First-principles data

The (121) face of orthorhombic gadolinium chromite was studied in band alignment (HSE06, as a correction to r²SCAN+U+rVV10), where its E_CBM − E_CBM(GaAs) for the most stable facet in HSE06 equals 1.65 eV, its HSE06 valence band offset (hole barrier) from GaAs at the most stable surface equals 1.31 eV and its lowest carrier injection barrier from GaAs calculated with the HSE06 hybrid functional equals 1.31 eV.